GaZr3C4 (Pm-3m)
functional: DFT (r2SCAN)
bulk elastic modulus: 207 GPa

Sr2PO3N (Pnma)
functional: r2SCAN+rVV10
bulk elastic modulus: 92 GPa